Computed values

WMoS3Se (space group Cm), +2.25% shear strain between [001] and [010] by r²SCAN+rVV10 => calculated smallest direct gap 1.737 eV